interstitial C at the Σ5(210)[001] STGB in CsCl-type NiAl (1.36 solute atoms per nm²) was studied in RPBE (remark: not checked against measurements), where its segregation energy at the most favorable site relative to the corresponding bulk NiAl site, negative if segregating equals -1.57 eV.